{"compound": "gaseous ClO2F⁻", "system": "doublet, much stretched, anion of: fluorodioxochlorine", "method": "ωB97X-D3(BJ)", "shortest Cl-O distance [Å]": 1.484, "Cl-F distance [Å]": 2.319}